Simulation summary

Q: What does r2SCAN+rVV10 give for the reaction Si3H8(g) → Si2H5* + SiH3* (dissociative adsorption) at two top atoms that surface each other across a trough (bare Si and bare Si) on otherwise hydrogen-terminated Si(110) surface (cell cross-section 1.25 nm² parallel to the surface)?
A: The zero-point correction to the activation barrier (from the adsorbed state) is -0.03 eV, the zero-point correction to the transition-state energy (relative to the separated reactants) is -0.03 eV, the zero-point correction to the adsorption energy before reaction is 0.00 eV and the zero-point correction to the reaction energy (from the separated reactants to the product) is 0.05 eV.

Task: estimate the DFT-r2SCAN result for the vacancy V_Al on La-terminated Al2La(331) (Strukturbericht C15) (non-reconstructed surface, lowest-γ termination) (remark: this method missed its lab check on pure metals' adatoms; uses lower magnetic states in which it wasn't relaxed; this ideal face wouldn't be stable in equilibrium).
Answer: migration barrier (along [-110]) 1.09 eV, activation energy of diffusion, formation plus migration (along [-110], stoichiometric crystal at 300 °C) 1.65 eV and migration barrier counted from the lowest metastable state on its path (along [-110]) 0.80 eV